{"compound": "ordered Ga0.25Al0.75N", "space_group": "#156", "method": "HSE", "cell volume per atom [Å³/atom]": 10.6}
{"compound": "MnAl3Si2As3Se", "space_group": "R3m", "method": "HSE", "cell volume per atom [Å³/atom]": 22.9}
{"compound": "AgAlSeS", "space_group": "#9", "method": "HSE", "cell volume per atom [Å³/atom]": 23.0}
{"compound": "Sr2Bi2MgTi3O12", "space_group": "#5", "method": "r²SCAN", "cell volume per atom [Å³/atom]": 12.3}